- zinc-blende GaAs, As–Be defect pair (As_Ga–Be_Ga), charge +1, atom: Be with 4 As at 2.27 to 2.34 Å, part of the defect: r²SCAN ΔSCF (remark: such values missed their lab check, which had only other elements; one k-point can split like atoms by about 0.3 eV; functionals differ on Be's initial-state shifts; less sure, as charge may have moved towards the hole) final-state relaxation contribution to the Be 1s BE shift (reference: Be on the Ga sublattice at charge -1) 0.01 eV